Computed values

Task: estimate the r²SCAN+rVV10 result for the lithium platinate(010) surface in C2/m (slab thickness = 4.5 Å).
Answer: work function Φ 5.03 eV

Q: What does HISS give for Sr2AsCl in R-3m?
A: The calculated Eg^dir is 2.271 eV and the reciprocal of the direction-averaged inverse hole effective mass is 0.702 m0.

Task: estimate the BEEF-vdW result for the AlZr3N(110) surface in Cmcm (slab thickness = 12.8 Å).
Answer: mean density of states in a window of roughly ±0.2 eV centred on EF 0.798 states/eV per atom

Q: What does DFT-HSE06 give for neutral La on the In site (12-fold site) in In5AuLa in P4/mmm (28-atom supercell)?
A: The mean density of states in a window of roughly ±0.4 eV centred on EF is 0.355 states/eV per atom.

Q: What does DFT-r2SCAN give for a neutral vacancy on the U sublattice in MnUO4 in Imma (24-atom supercell)?
A: The total magnetic moment per cell is 14 μ_B and the highest spin moment of any atom is 3.647 μ_B.

Q: What does TM give for the GaZn2Rh(0001) surface in P63/mmc (slab thickness = 7.9 Å)?
A: The work function Φ is 4.29 eV.

Task: estimate the DFT (LDA) result for Zn3Se2Te in Cc.
Answer: reciprocal of the direction-averaged inverse hole effective mass 0.188 m0

Q: What does MACE-MPA-0 (machine-learned potential) give for Pd2Ni3Cu2 in Cm?
A: The Voigt–Reuss–Hill shear modulus is 62.41 GPa, the Young's modulus (Voigt–Reuss–Hill average) is 165.8 GPa, the maximum zone-centre vibrational frequency of the computational cell is 221.4 cm⁻¹, the energy of mixing ΔE_mix (reference states: Cu2Pd5 and Cu2Ni5, both in space group C2/m) is 22.35 meV/atom, the ν (Hill average) is 0.329 and the longitudinal wave velocity of the polycrystalline aggregate is 5.018 km/s.

Q: What does DFT-r2SCAN give for Mo4W4V3NbTa4 in Amm2?
A: The mean density of states in a window of roughly ±0.4 eV centred on EF is 0.768 states/eV per atom and the energy of mixing ΔE_mix (reference states: TaNbWMo and TaVWMo, both in space group Cmmm) is 7.289 meV/atom.

Q: What does DFT-HSE06 give for AuNi2PtSc4 in R-3m?
A: The mean density of states in a window of roughly ±0.2 eV centred on EF is 0.494 states/eV per atom.

Q: What does DFT-HSE06 give for a neutral Zn vacancy in MgSc2Zn in P4mm (32-atom cell, from the pure elements) (remark: doubtful: it includes the strain energy of another functional's geometry)?
A: The defect formation enthalpy ΔHf is 1.37 eV.

Task: estimate the DFT-r2SCAN result for the MoTa2Si2(100) surface in P4/mbm (slab thickness = 9.8 Å).
Answer: surface energy 2.53 J/m^2

Q: What does r²SCAN+D3(BJ)-ATM give for a two-dimensional (2D) nanosheet of HgCa2Br6 in C2/m (2 ML)?
A: The ionization potential (IP) is 7.46 eV.

Q: What does SevenNet-l3i5 (machine-learned potential) give for the (110) surface of Li2BrI in I-42d (6.4 Å film)?
A: The surface energy is 0.15 J/m^2.

Task: estimate the GW (G₀W₀@HSE06) result for Zn5MgSSe5 in Cm.
Answer: calculated widest DOS gap near the Fermi level EF 3.104 eV and calculated energy of the lowest unoccupied state relative to the highest occupied state 3.104 eV

Task: estimate the DFT-r2SCAN result for BaIrAs2 in Cmcm.
Answer: mean density of states in a window of roughly ±0.2 eV centred on EF 0.367 states/eV per atom

Task: estimate the DFT-r2SCAN result for Cu-site Li (site 9 of 10) in Cu19Ag in P-1 (1 of 38 replaced).
Answer: mean density of states in a window of roughly ±0.4 eV centred on EF 0.281 states/eV per atom

Q: What does DFT-PBEsol give for the (100) surface of NaMg2AlS4 in I-42m (12.0 Å film)?
A: The calculated Eg^dir is 2.171 eV.

Q: What does r²SCAN+rVV10 give for the Rb2TeBr4I2(101) surface in I4/m (slab thickness = 19.1 Å)?
A: The surface energy is 0.14 J/m^2.

Task: estimate the HISS result for Zn-site Al (next to 1 Ni, 7 Rh and 6 Zn) in Zn3NiRh2 in P-3m1 (1 of 18 replaced).
Answer: mean density of states in a window of roughly ±0.4 eV centred on EF 0.233 states/eV per atom

Q: What does DFT-HSE06 give for Ge substituting for In in YSc2InN4 in Cmmm (1 in 6)?
A: The calculated widest DOS gap near the Fermi level EF is 1.750 eV and the calculated energy of the lowest unoccupied state relative to the highest occupied state is 0.000 eV.

Q: What does SOGGA give for Co-site Ir in PtCo2Hf5 in Fmmm (1 of 8 replaced)?
A: The mean density of states in a window of roughly ±0.4 eV centred on EF is 1.060 states/eV per atom.

Q: What does DFT-HSE06 give for S-site N (site 1 of 5) in Zn5Cd2S5Te2 in R3m (1 of 15 replaced) (remark: doubtful)?
A: The calculated widest DOS gap near the Fermi level EF is 1.146 eV, the total magnetic moment per cell is 0.000 μ_B and the highest spin moment of any atom is 0.000 μ_B.

Task: estimate the DFT (LDA) result for a neutral vacancy on the S sublattice (next to 4 Mo) in Chevrel-phase Mo6YS8 in R-3 (30-atom supercell).
Answer: mean density of states in a window of roughly ±0.4 eV centred on EF 0.387 states/eV per atom

Task: estimate the vdW-DF3-opt1 result for the selenium(111) surface in Pm-3m (slab thickness = 6.4 Å) (remark: doubtful).
Answer: work function Φ 5.21 eV
Measurements on Se (phase not stated) find a work function of 5.9 eV (clean surface in vacuum).

Q: What does MACE-MPA-0 (machine-learned potential) give for Pd-site Fe (site 2 of 2) in Pd3PtTe8 in P-3m1 (1 of 9 replaced)?
A: The energy of substitution is 0.86 eV.

Task: estimate the WC result for the Ca4SrS5(110) surface in C2/m (slab thickness = 11.4 Å).
Answer: ionization potential (IP) 4.15 eV

Task: estimate the DFT-PBEsol result for HgPtCs2Br6 in I4/mmm (remark: without LO-TO splitting).
Answer: maximum zone-center phonon frequency (no LO-TO splitting) 226 cm⁻¹

Task: estimate the DFT-r2SCAN result for a neutral O vacancy in Zr6AlO in R-3 (32-atom cell).
Answer: mean outward displacement of first-shell atoms from the defect site -0.032 Å and largest displacement magnitude among host-lattice atoms 0.041 Å

Q: What does DFT-HSE06 give for Al4InN4As in I-4?
A: The calculated energy band gap is 2.59 eV.

Task: estimate the DFT-r2SCAN result for K-site Rb in TlKCl2 in P4/mmm (1 of 8 replaced).
Answer: cell parameter a 5.396 Å, lattice constant c 3.812 Å, average distance from the dopant site to its 8 nearest neighbors 3.353 Å and change in average atomic volume 0.752 %

Q: What does DFT-r2SCAN give for the L21 GaNi2Sc(110) surface (slab thickness = 6.3 Å)?
A: The work function Φ is 4.05 eV.